According to r²SCAN+rVV10, a lone Ga adatom on pristine Si(100) (asymmetric dimers, p(2×2) periodicity) (remark: may depend on the cell and k-mesh) has a distance to the nearest Si atom (at its lowest site) of 2.52 Å, a height above the clean surface's outermost atom (at its lowest site) of 1.15 Å, a Bader charge (at its lowest site) of 0.31 e and a magnitude of its Hirshfeld spin moment (at its lowest site) of 0.00 μB.